Calculated properties

crystal; symmetry; functional; bulk elastic modulus [GPa]
Ag₂CdGeTeSe₃; Cm; PBEsol; 51